Calculated properties

formula & case & functional & remark & C_Q(¹⁷O) [MHz] \\
\hline
amorphous InGaZnO4 & O atom (bonded to 1 In, 2 Ga and 1 Zn; to 1 In and 2 Ga without the defect; 2.71 Å from the defect) at an O vacancy holding one H (charge -1; as H on metal; the missing O was bonded to 2 In and 2 Zn; nearest metals Zn at 1.6 Å, Zn at 2.2 Å, In at 2.3 Å, In at 2.6 Å and Zn at 3.1 Å) & LAK on r²SCAN geometries & such values missed their lab check; a learned potential made the glass; it may ionize in a larger cell; metals trap two of the electrons, and in HSE06 such forms are almost never as stable as charge +1; includes a lasting rearrangement of the glass & 3.46 \\